Calculated properties

Task: estimate the r2SCAN result for Co1 Sc2 Zr1 [Cmcm].
Answer: volume per atom 20 A^3/atom

Q: What does r2SCAN+rVV10 give for ZnBe2Te3 [C2]?
A: The volume per atom is 24 A^3/atom.

Q: What does r2SCAN give for In1 Ir3 Y2 [R3̄m]?
A: The volume per atom is 19 A^3/atom.

Q: What does r2SCAN give for Co1 Ga1 Ni4 Te2 [R3̄m]?
A: The volume per atom is 15 A^3/atom.